Computed values

Crystal	Case	Method	Remark	Result
AlI3 adsorbed on hydroxylated α-cristobalite SiO2(101) with 4.9 single Si–OH groups per nm²	adsorbed without dissociation, 0.61/nm²	r2SCAN+rVV10	this method missed its lab check; counts from the monomer, though the vapour can be largely dimers	adsorption energy (negative if bound) -1.70 eV
SiH3Br adsorbed on Si-terminated C49-TiSi2(021) (axes a < c < b)	-	rev-vdW-DF2	this method missed its lab check; some starts fell apart, so it may be short-lived	adsorption energy (negative if bound) -0.34 eV; formation energy (against SiH4(g), HBr(g) and H2(g)) -1.08 eV